Simulation summary

- Y₂LuScO₆ (No. 156), +1.5% biaxial strain parallel to (0001), zero out-of-plane strain: DFT (PBE) (remark: doubtful) energy relative to the unstrained cell 6.402 meV/atom
- Nb₃Al₃C₅ (No. 194): DFT (PBEsol) volume 11.0 Å³/atom
- TaNbP₂ (No. 59): DFT (r2SCAN) formation energy -0.63 eV/atom
- SrTi2SnO6 (Fm-3m): SevenNet-l3i5 (machine-learned potential) formation energy -2.66 eV/atom